DFT results

Q: What does TASK give for an O vacancy near the interface of SiO2 on polar Al0.25Ga0.75N surfaces (5.8 Å into amorphous SiO2 from interface 2 (N face, (000-1), of Al0.25Ga0.75N), site bonded to 2 Si) (remark: one site in one model; a nearby site is lower; a lower state of another sort isn't counted; not converged with the cell's size; the same calculation in HSE06 missed its lab check)?
A: The transition level above valence band of Al0.25Ga0.75N (+2/0) is 0.67 eV.